1. Sr5(BO3)3Cl [#20]: r2SCAN meta-GGA (remark: signs depend on the cell's orientation) piezoelectric modulus e14 -0.05 C m⁻², piezoelectric modulus e25 -0.56 C m⁻², piezoelectric modulus e36 0.09 C m⁻²
2. MgZrIrIn [#216]: r2SCAN meta-GGA highest longitudinal piezoelectric constant e 0.81 C m⁻², maximum longitudinal piezoelectric coefficient d33* 4.2 pC/N, largest shear component of the piezoelectric strain tensor 7.3 pC/N, absolute hydrostatic piezoelectric constant dh 0.0 pC/N, largest longitudinal open-circuit electric field per unit uniaxial stress 13.2 mV m/N, maximum thickness-mode electromechanical coupling coefficient k_t² 0.8 %